intermediate in the gas-phase ligand metathesis HfHI₃ + BH₃ → HfH₂I₂ + BH₂I, singlet spin state, old bonds retained alongside the new; ωB97X-D3(BJ); B–I distance (bond formed in the reaction): 2.30 Å; Mayer bond order for the boron–iodine bond established in the course of the reaction: 0.75